First-principles data

When monoclinic KEuPdO3(201) (C2/m) (top layer O, then Eu, from the bulk band edges) is calculated with r2SCAN, the E_vac − E_VBM is 3.98 eV.
When substitutional fluorine on the oxygen site in tetragonal ZrOTe (P4/nmm) is calculated with r2SCAN+rVV10 with HSE06 band edges (remark: further charges may be stable), the number of unpaired electrons (q = +1) is 0.00 and the number of unpaired electrons (q = 0) is 1.
When orthorhombic Sr2NbO3N(110) (Cmcm) (top layer a half layer of O, then O, from the bulk band edges) is calculated with HSE06, the electron affinity χ is 3.17 eV.
We ran r2SCAN on tetragonal Co4Si(101) (I4/m) (top layer Co, then Si) and found that its work function φ is 4.16 eV.
When a strontium-on-indium antisite in orthorhombic strontium thioindate (SrIn2S4) (Fddd) (site 32h at 0.09 0 0.95) is calculated with r2SCAN+rVV10 with HSE06 band edges (remark: further charges may be stable), the zero-phonon line energy E_ZPL for capture of an electron by the defect with charge 0 is 2.19 eV, the E_rel (e⁻ capture at q = 0) is 0.69 eV, the mean phonon energy ħω for electron capture at q = 0 is 31 meV, the lower-bound Huang-Rhys factor for capture of an electron by the defect with charge 0 is 21.9, the classical energy barrier to non-radiative electron capture by the defect in charge state 0 is 0.83 eV and the peak emission energy E_em for electron capture at charge 0 (if radiative) is 1.51 eV.
When substitutional magnesium on the yttrium site in monoclinic YSnF7 (P21/c) is calculated with HSE06 (remark: further charges may be stable), the transition level ε(0/+1) measured from the VBM is 1.28 eV, the transition level ε(0/+1) measured down from the CBM is 6.39 eV, the transition level ε(-1/0) measured from the VBM is 1.86 eV and the transition level ε(-1/0) measured down from the CBM is 5.81 eV.
When interstitial oxygen in orthorhombic diantimony trioxide (Sb2O3) (Pccn) is calculated with HSE06 (remark: further charges may be stable), the transition level ε(-2/0) measured from the VBM is 1.57 eV and the transition level ε(-2/0) measured down from the CBM is 1.62 eV.
We ran HSE06 on Zn migration by the interstitial mechanism in BN (F-43m) (zinc-blende, charge +2) and found that its barrier to long-range migration in three dimensions is 1.67 eV.
When the (001) surface of Ba3InP3 (Pnma) (ending in half a plane of Ba over Ba, P, P, P, Ba, In, In, Ba, P, P, P, Ba, 2 Ba and Ba) is calculated with r2SCAN+rVV10, the outward relaxation of surface Ba atoms relative to the slab center is -0.18 Å.
When triclinic CaMn4Si5O15(1-11) (P-1) (top layer O, then Mn (out of MnSiO2), O (out of MnO), Mn (out of MnO), SiO2 (out of MnSiO2), O and O, from the bulk band edges) is calculated with HSE06, the E_vac − E_VBM is 6.12 eV.
We ran r2SCAN on hexagonal SrRu2O6(10-10) (P63/mcm) (top layer a half layer of SrO2, then Ru) and found that its calculated E_g,surf is 0.69 eV.
We ran r2SCAN on a dilute As solute in Pd (Fm-3m) (remark: it replaces Pd) and found that its E_sol relative to the pure solute element is -0.96 eV, its solution energy referenced to the solute chemical potential at saturation is 0.68 eV and its solute-induced volume change is -0.6 Å³ per solute atom.